Simulation summary

r2SCAN on HSE06 geometries gives Al on Si's site next to a vacancy of O in ZrSiO4 in I41/amd (charge +2, spin 1/2, about C1 symmetry, nucleus: O with 2 Zr at 2.18 to 2.24 Å and 1 O at 2.45 Å, with the most spin) a ¹⁷O nuclear quadrupole coupling e²Qq/h of -15.6 MHz and a spin density integrated over the atom's Voronoi cell of 0.906 electrons.
r2SCAN on HSE06 geometries predicts that oxygen-site nitrogen neighboring zirconium-site niobium in monoclinic O₂Zr in P2₁/c (charge +1, spin 1/2, on the O site with 3 Zr at a mean 2.09 Å, about C1 symmetry, nucleus: O with 3 Zr at 2.06 to 2.15 Å, 2.82 Å from the atom with the most spin) (remark: this charge is never the stable one) has a ¹⁷O nuclear quadrupole coupling e²Qq/h of 0.66 MHz and a spin density integrated over the atom's Voronoi cell of 0.026 electrons.
r2SCAN on HSE06 geometries predicts that N on O's site next to a vacancy of O in cubic Y2O3 in Ia-3 (charge 0, spin 1/2, about C1 symmetry, nucleus: O with 4 Y at 2.23 to 2.30 Å, 2.23 Å from the atom with the most spin) has a ¹⁷O nuclear quadrupole coupling e²Qq/h of -0.86 MHz and a spin density integrated over the atom's Voronoi cell of 0.011 electrons.
r2SCAN on HSE06 geometries predicts that silicon-site boron neighboring the hydrogen interstitial in zircon-type HfO₄Si (charge +1, spin 1/2, about C1 symmetry, nucleus: O with 1 B at 1.42 Å and 2 Hf at 2.15 to 2.22 Å, 2.49 Å from the atom with the most spin) has a ¹⁷O nuclear quadrupole coupling e²Qq/h of -3.63 MHz and a spin density integrated over the atom's Voronoi cell of 0.061 electrons.
r2SCAN on HSE06 geometries predicts that aluminum-site yttrium neighboring aluminum-site zinc in sapphire (Al₂O₃) (charge +2, spin 3/2, about C1 symmetry, nucleus: O with 3 Al at 1.91 to 2.13 Å, with the most spin) (remark: the ground state is unsure) has a ¹⁷O nuclear quadrupole coupling e²Qq/h of -9.67 MHz and a spin density integrated over the atom's Voronoi cell of 0.616 electrons.
r2SCAN on HSE06 geometries gives gallium-site gold in β-Ga₂O₃ (charge +1, spin 1/2, on the Ga site with 6 O at a mean 2.00 Å, about C1 symmetry, nucleus: O with 3 Ga at 1.92 to 2.15 Å and 1 Au at 2.03 Å, 2.03 Å from the atom with the most spin) a ¹⁷O nuclear quadrupole coupling e²Qq/h of -5.70 MHz and a spin density integrated over the atom's Voronoi cell of 0.028 electrons.
r2SCAN on HSE06 geometries gives Mo on Zn's site in wurtzite ZnO in P63mc (charge +3, spin 1/2, about Cs symmetry, nucleus: O with 3 Zn at 1.95 to 1.98 Å and 1 Mo at 2.16 Å, 2.16 Å from the atom with the most spin) (remark: the sign means little, as η is near 1) a ¹⁷O nuclear quadrupole coupling e²Qq/h of 0.34 MHz.
DD-PBE0 on HSE06 geometries predicts that oxygen-site nitrogen neighboring oxygen-site nitrogen in GaInO₄Zn in P2/m (Ga and Zn ordered in rows, charge +1, spin 1/2, on the O site with 2 Ga and 2 Zn at a mean 1.99 Å and the O site with 2 Ga and 2 Zn at a mean 1.99 Å, about C2h symmetry, nucleus: O with 2 Ga at 1.88 to 2.16 Å and 2 Zn at 1.97 to 1.99 Å, 3.32 Å from the atom with the most spin, mean of 4 alike) (remark: the sign means little, as η is near 1) has a ¹⁷O nuclear quadrupole coupling e²Qq/h of 2.56 MHz.